formula  symmetry  functional  enthalpy of mixing ΔH_mix with respect to pure Fm-3m platinum and Fm-3m palladium [meV atom⁻¹]
L12 Pd3Pt  Pm-3m  DFT (LDA)  -23.89